First-principles data

Ga2AgKS4 (space group I-42m); DFT (r2SCAN) (remark: without LO-TO splitting); highest optical phonon frequency at Γ 350 cm⁻¹
Z-phase CrTaN (space group P4/nmm), +1% (100) biaxial strain, out-of-plane dimension fixed; HISS (remark: without LO-TO splitting); highest optical phonon frequency at Γ 613 cm⁻¹
BrCl (space group Cmcm), +0.5% biaxial strain in the (100) plane; rVV10 (remark: doubtful: it relaxed to a cell whose proportions differ from the given one's by over 8%); volume per atom 28.5 Å3/atom
cesium auride oxide (Cs3AuO) (space group Pm-3m); TASK; theoretical bandgap 1.21 eV
Hf2WS5Te (space group P3m1); HSE06+D3(BJ); theoretical bandgap 0.00 eV
KLiHgSe2 (space group I-4m2); DFT (PBEsol) (remark: doubtful); average high-frequency dielectric constant 7.383; long-wavelength index of refraction (isotropic average) 2.717
Al2LiNaTe4 (space group I-4); PET-OMAD-S+D3(BJ) (machine-learned potential); volume per atom 30.1 Å3/atom
GeSi7 (space group Pmm2); DFT (r2SCAN); G_VRH 67.84 GPa; Young's modulus (Voigt–Reuss–Hill average) 164.2 GPa; VRH Poisson's ratio 0.210; Vickers hardness HV from an empirical formula 10.24 GPa; speed of sound (longitudinal, polycrystalline) 8.212 km/s
Ge2AsP (space group I41md); DFT (PBEsol); bulk modulus B 80 GPa
Al3Ga3P2Sb4 (space group P3m1); GAM; lowest optical phonon frequency at Γ (imaginary shown as negative) 32.47 cm⁻¹
Pt2WSe4Te2 (space group C2/m); hybrid DFT (HSE06); D(E) averaged from about 0.2 eV below to about 0.2 eV above EF 0.603 states/eV per atom
ZnMgSe2 (space group R-3m); HISS; lowest optical phonon frequency at Γ (imaginary shown as negative) 55.42 cm⁻¹
aluminium niobate (AlNbO4) (space group Pnc2), +0.8% uniaxial strain parallel to [100]; hybrid DFT (HSE06); first-shell Al bond distance (max.) 1.995 Å; strain averaged over the two transverse directions -0.198 %
NiLaGe2Si (space group I4mm); DFT (PBEsol); electron-phonon resistivity at 300 K 12.4 μΩ·cm
GaMn (space group P213); DFT (PBEsol); D(E) averaged from about 0.2 eV below to about 0.2 eV above EF 0.883 states/eV per atom; near-EF spin polarization -24.77 %; largest atomic spin magnetic moment 2.090 μ_B
GaAlLi2I8 (space group C2); DFT (r2SCAN); electron effective mass m* 1.15 m_e
AgCoNb (space group P63/mmc); MACE-MPA-0 (machine-learned potential); C44 14.74 GPa; VRH Poisson's ratio 0.431; speed of sound (longitudinal, polycrystalline) 4.659 km/s; aggregate shear-wave velocity VS 1.623 km/s; Debye temperature ΘD from the average sound velocity 221.4 K
L12 SnPd3; PET-OMat-S (machine-learned potential) (remark: without LO-TO splitting); highest optical phonon frequency at Γ 190 cm⁻¹
Ru2LaSi2N (space group I4/mmm); DFT (PBEsol); C33 278.1 GPa; C44 63.01 GPa; VRH Poisson's ratio 0.344; speed of sound (longitudinal, polycrystalline) 6.099 km/s; aggregate shear-wave velocity VS 2.974 km/s; Debye temperature ΘD from the average sound velocity 396.4 K
alpha-tin(II) sulfide (space group Pnma), (001) biaxial strain, ε = +1.5%; DFT (r2SCAN); strain-induced change in total energy 1.245 meV/atom; ⟨σ∥⟩ (tension positive) 0.514 GPa
AlLiCs2Cl6 (space group Fm-3m), pressurized to 0.5 GPa; DFT (PBEsol); static relative permittivity 13.0
FeRuZrSi (space group F-43m); hybrid DFT (HSE06); C44 123.4 GPa; VRH Poisson's ratio 0.262; speed of sound (longitudinal, polycrystalline) 6.937 km/s; aggregate shear-wave velocity VS 3.942 km/s; Debye temperature ΘD from the average sound velocity 544.5 K
Ni5PdB6 (space group Cm); hybrid DFT (HSE06); volume per atom 9.1 Å3/atom
Ga2SbTe4 (space group I4/m); hybrid DFT (HSE06) (remark: without LO-TO splitting); highest optical phonon frequency at Γ 227 cm⁻¹
tin tetrahydride (SnH4) (space group C2/c), pressurized to 1 GPa; HSE06+D3 (remark: without LO-TO splitting); highest optical phonon frequency at Γ 1966 cm⁻¹
GaSbAs2 (space group R-3m); DFT (PBEsol); orientationally averaged ρλ figure of merit 9.773 10⁻¹⁶ Ω m²; ab-plane ρ × λ 10.11 10⁻¹⁶ Ω m²; c-axis resistivity scaling figure of merit (ρ0λ) 9.156 10⁻¹⁶ Ω m²; VRH Poisson's ratio 0.273; speed of sound (longitudinal, polycrystalline) 4.455 km/s; aggregate shear-wave velocity VS 2.490 km/s
Ag2ZnSiTe4 (space group I-42m); PBE0; theoretical lowest direct band-gap energy E_dir 1.524 eV
CrBaF6 (space group R-3m), pressurized to 12 GPa; r²SCAN+SOC; net magnetization 0.25 μB/atom
SrCu2Ga3 (space group P6/mmm), on the lattice of SrPd2Ga3; DFT (PBEsol); electron-phonon resistivity at 300 K 14.0 μΩ·cm
GaIn4P3Sb2 (space group R3m), (11-20) biaxial strain, ε = +1.6%; DFT (r2SCAN); lowest optical phonon frequency at Γ (imaginary shown as negative) 29.68 cm⁻¹
HfGaAl (space group Pmma); DFT-LDA (remark: doubtful: it includes the strain energy of another functional's geometry); ΔEf -0.35 eV atom⁻¹
rhombohedral TaBiBa2O6, pressurized to 10 GPa; DFT (r2SCAN); ΔV/V -6.211 %